DFT results

According to DFT (PBE), Gd2CCl2 [P-3m1] has a density of 5.24 g/cm³, a ΔE vs. competing phases of 8 meV per atom and an E_coh of 5.12 eV/atom.
According to DFT (PBE), Sc4TiNi2Si [I4/mcm] has a density of 4.23 g/cm³, a ΔE vs. competing phases of 66 meV per atom, an E_coh of 4.94 eV/atom and a DOS at EF of 1.14 per eV per atom.